compound, space group, system, functional, remark, result
gas-phase oxidative addition Rh(C2H4)Cp + Cl2 → Rh(C2H4)CpCl2, -, -, PW6B95-D3(BJ)//ωB97X-D3(BJ), the same calculation in ωB97M-V missed its lab check on transition metals' reaction enthalpies, reaction enthalpy at 298 K -307.9 kJ/mol
the reaction PH3* → PH2* + H* on Si-terminated hexagonal MoSi2(10-11), -, -, RPBE//rev-vdW-DF2, -, activation barrier from the adsorbed reactant 0.52 eV; energy of the transition state relative to the gas-phase reactant 0.08 eV
silicon carbodiimide nitride, Aea2, scandium dopant on a carbon site (Sc_C), DD-RSH-CAM, this method missed its lab check on levels, zero phonon line (hole capture at charge -1) 3.85 eV; relaxation energy (hole capture at charge -1) 1.70 eV; emission peak if radiative (hole capture at charge -1) 2.15 eV; emission width at 300 K (hole capture at charge -1) 0.84 eV
low quartz (silicon dioxide), -, "aluminum–gallium defect pair (Al_Si–Ga_Si), charge -1, spin 1/2, about C1 symmetry, nucleus: Al with 4 O at 1.70 to 1.82 Å, part of the defect, 1.82 Å from the atom with the most spin", DD-PBE0 on HSE06 geometries, -, quadrupole coupling eQVzz/h of ²⁷Al 12.4 MHz; net spin on the atom (in its Voronoi cell) -0.005 electrons
gaseous SiH3(OCH2CF3), -, "name: (2,2,2-trifluoroethoxy)silane", binary-encounter-Bethe (BEB) theory on G0W0 levels//ωB97X-D3(BJ), not checked against measurements, electron energy at the peak of the ionization cross section 94 eV
reaction NiCl2(g) + 2/3 NH3(g) → Ni(s) + 1/3 N2(g) + 2 HCl(g), -, -, rev-vdW-DF2, "this method missed its lab check, putting depositions too far uphill", electronic reaction energy -0.87 eV; reaction free energy with each gas at 1 bar (200 °C) -1.29 eV; reaction free energy with each gas at 1 bar (300 °C) -1.35 eV; reaction free energy with each gas at 1 bar (400 °C) -1.40 eV
a-InGaZnO4 model prepared by cooling at 3 K/ps, -, "O atom (of a hydroxyl; neighbours Zn at 1.90 Å (which has 4 O), Zn at 1.95 Å (4 O), Zn at 2.03 Å (5 O); H at 1.032 Å; 1.03 Å from the defect) at interstitial H (charge +1; as a hydroxyl; nearest metals Zn at 2.3 Å, Zn at 2.4 Å, Zn at 2.5 Å, Ga at 2.6 Å and In at 2.9 Å), 1 eV broadening, energy scale calibrated to ZnO's measured peak", r²SCAN with a full core hole, such values missed their lab check; a learned potential made the glass; includes a lasting rearrangement of the glass, onset of the O K-edge absorption (where the cross-section reaches 0.25 Mb) 533.58 eV; centroid of the O K-edge absorption (over 528 to 548 eV) 540.03 eV; peak energy of the O K-edge absorption (1st of 4 peaks) 538.0 eV; peak energy of the O K-edge absorption (2nd of 4 peaks) 540.2 eV; peak energy of the O K-edge absorption (3rd of 4 peaks) 541.5 eV; peak energy of the O K-edge absorption (4th of 4 peaks) 545.7 eV
4H-SiC, P63mc, "Ti on Si's site next to interstitial O, 4H polytype, charge +1, spin 1/2, on the quasi-cubic site of Si, about Cs symmetry, nucleus: Si with 4 C at 1.84 to 1.88 Å, 1.84 Å from the atom with the most spin, mean of 2 alike", DD-PBE0 on HSE06 geometries, -, net spin on the atom (in its Voronoi cell) 0.004 electrons
the aqueous cleavage of the Ge-O bond of Ge(OH)3-OSiH3 (a cluster model of SiGe's oxide) by water, -, "1 further explicit water, in pure water, an alternative to the lowest path found, associative path", ωB97M-V/C-PCM//B3LYP-D4, this method missed its lab check, Gibbs energy barrier at 25 °C (largest rise from the reactants or any minimum reached first) 80.6 kJ/mol
the reaction Ir(CH2CHCH2)(CO)3* → Ir(CO)3* + CH2CHCH2* on Ir(211) precovered with 7.7 O per nm², -, 1.82 nm² cell, harmonic transition-state theory on RPBE//rev-vdW-DF2, "the barrier may be too high, as the path starts above the reactants' lowest state; a lower path may have been missed; may be too fast, as any rise to the separated fragments isn't counted", "log10 of the reaction probability per collision from the gas (300 °C, if the layer doesn't block it) -25.0"
Si–O bond cleavage in Si(OH)3-OGe(OH)3 (a cluster model of SiGe oxide) by aqueous H2PO4⁻, -, "3 further explicit waters, etchant at 1 mol/L, associative path", PBE0-D3(BJ)/SMD//B3LYP-D4, this method missed its lab check, "Gibbs energy barrier at 25 °C (largest rise from the reactants or any minimum reached first) 66.2 kJ/mol; log10 of the Eyring rate per bond in s⁻¹ (25 °C, 1 mol/L of etchant) 1.2"
amorphous Ga-Zn-O with Ga:Zn = 1:5, -, "Ga atom (with a share of the trapped electrons; neighbours O at 1.88, 1.89 and 1.97 Å; nearest metal Zn at 2.38 Å; 4.63 Å from the defect) at an O vacancy holding one H (charge -1; as H on metal; the missing O was bonded to 1 Ga and 3 Zn; nearest metals Ga at 1.7 Å, Zn at 1.8 Å, Zn at 2.3 Å, Zn at 2.6 Å and Zn at 3.1 Å)", LAK on r²SCAN geometries, "such values missed their lab check; a learned potential made the glass; it may ionize in a larger cell; metals trap two of the electrons, and in HSE06 such forms are almost never as stable as charge +1", quadrupole coupling C_Q of ⁷¹Ga -26.1 MHz; field-gradient asymmetry η 0.84
(111)-oriented TiN with O on every N site of the next growth layer and H attached to one of every three such O atoms, -, "C atom (in a molecule with no bond to the surface; bonded to 3 H and O) of intact adsorbed MeOH, coverage 1.08 per nm²", r²SCAN ΔSCF on r²SCAN+rVV10 geometries, not checked against measurements; an idealized termination, "initial-state part of the C 1s shift (relative to C bonded to 3 H and O in gaseous MeOH, after adding the adsorbate-free surface's work function) -0.06 eV"
the gas-phase abstraction Ru(Me-amd)2(CO)2 + CH3 → Ru(CH3NC(CH3)NCH2)(Me-amd)(CO)2 + CH4, -, "Me-amd: N,N'-dimethylacetamidinate", ωB97M-V//ωB97X-D3(BJ), -, Eckart tunneling factor at the highest transition state (100 °C) 4.2; Eckart tunneling factor at the highest transition state (200 °C) 2.4; Eckart tunneling factor at the highest transition state (300 °C) 1.8; Eckart tunneling factor at the highest transition state (400 °C) 1.5
amorphous In-Ga oxide (In:Ga = 2:1), -, "O atom (bonded to 2 In and 1 Ga; 3.46 Å from the defect) at interstitial H (charge -1; as H on metal; nearest metals Ga at 1.6 Å, In at 2.5 Å, In at 2.8 Å, In at 3.0 Å and Ga at 3.2 Å)", HSE06 on r²SCAN geometries, such values missed their lab check; a learned potential made the glass; usually not the lowest form at this charge, quadrupole coupling C_Q of ¹⁷O 3.87 MHz
"amorphous Si3N4 with NH2 and NH (rearranged, 5.2 HF adsorbed per nm²)", -, 1.16 nm² cell, HSE06//r²SCAN+rVV10, "a rebuilt layer, which a real surface needn't reach; one patch of a glass that a learned potential made; the starting surface has a lower form", lowest unoccupied level of the slab's upper half (relative to vacuum) -1.06 eV